Computed values

* Ba2ZrPbO6 in Fm-3m: PBEsol (remark: doubtful: the cell and its end members may not have kept one structure) alloy formation enthalpy from the Pm-3m parent compounds BaZrO3 and BaPbO3 -19.31 meV atom⁻¹